Crystal; Space group; Functional; E_f [eV/atom]
NaTaWN4; Pna2_1; r2SCAN meta-GGA; -0.78
Ca4AuSb3; C2/m; r2SCAN meta-GGA; -1.07